[r²SCAN+rVV10] BiHf7Si7BO32 [Pmm2]: net magnetic moment μ = 0.00 μ_B/atom
[DFT (r2SCAN)] CaPbMg14Te16 [P-4m2]: net magnetic moment μ = 0.00 μ_B/atom
[DFT (r2SCAN)] NaTa12Nb4W5TeSe [P4/nmm]: net magnetic moment μ = 0.00 μ_B/atom
[DFT (r2SCAN)] Zr31N32 [Pm-3m]: net magnetic moment μ = 0.00 μ_B/atom
[r²SCAN+rVV10] NaLa2Ti6Bi10 [Fmmm] (remark: the magnetic order is undecided): net magnetic moment μ = 0.03 μ_B/atom
[DFT (r2SCAN)] LaMgPd2Al [P4/nmm]: net magnetic moment μ = 0.00 μ_B/atom
[DFT (r2SCAN)] CsSrRu4As4 [P4/mmm]: net magnetic moment μ = 0.00 μ_B/atom
[r²SCAN+rVV10] TaSiAs [P4/nmm]: net magnetic moment μ = 0.00 μ_B/atom